MoHf2SnS8 (C2/m), point defect Li_i^{0}, 24 atoms per supercell by r2SCAN+SOC => mean density of states in a window of roughly ±0.4 eV centred on EF 0.368 states/eV per atom
CuO (I4/m), point defect H_i^{0}, 32 atoms per supercell by PBEsol => mean density of states in a window of roughly ±0.4 eV centred on EF 0.533 states/eV per atom
AuV4C3 (P63/mmc) by r2SCAN+SOC => mean density of states in a window of roughly ±0.4 eV centred on EF 0.566 states/eV per atom
In8SiGe3O4 (C2) by optB88-vdW (remark: doubtful: the average over energy may be far from the value at the Fermi level itself, and can even change the other way) => mean density of states in a window of roughly ±0.4 eV centred on EF 0.148 states/eV per atom
Ga5IrHf (P4/mmm) by PBEsol => mean density of states in a window of roughly ±0.4 eV centred on EF 0.363 states/eV per atom
Ni4MgSb (F-43m), point defect In_Mg, 1 of 4 replaced by HSE06 => mean density of states in a window of roughly ±0.4 eV centred on EF 0.479 states/eV per atom
Ag2GeSbS4 (Pmn21) by HISS => mean density of states in a window of roughly ±0.4 eV centred on EF 0.086 states/eV per atom
Mg3Ca4 (R-3), point defect Ca_i^{0}, 28 atoms per supercell by PBEsol => mean density of states in a window of roughly ±0.4 eV centred on EF 0.899 states/eV per atom
GaLa2Te (Cmcm) by HSE06 => mean density of states in a window of roughly ±0.4 eV centred on EF 0.555 states/eV per atom
Nb2Te (C2/m), point defect S_Te (site 2 of 2), 1 of 12 replaced by r2SCAN+SOC => mean density of states in a window of roughly ±0.4 eV centred on EF 0.576 states/eV per atom
PtPdNi2Si2 (P4mm), Cu substituting for Ni, 1 in 8 by MGGAC => mean density of states in a window of roughly ±0.4 eV centred on EF 0.258 states/eV per atom
Ca2Pt4ZnSn3 (P-4m2), neutral Sn vacancy (5-fold site), 30-atom cell by r2SCAN => mean density of states in a window of roughly ±0.4 eV centred on EF 0.462 states/eV per atom